Computed values

DFT-HSE06 gives a V_O–2H complex near the HfO2/Si(001) interface (6.5 Å inside the amorphous HfO2 layer from interface 1, the top (001) Si face) (remark: one site in one model; a lower structure may be missing; not checked against measurements) a binding energy (positive if bound) relative to 2 separate atoms of interstitial H 6.9 Å into the amorphous HfO2 (Fermi level at the VBM of Si) of -0.53 eV and a binding energy (positive if bound) relative to 2 separate atoms of interstitial H 6.9 Å into the amorphous HfO2 (Fermi level at mid-gap of Si) of 0.60 eV.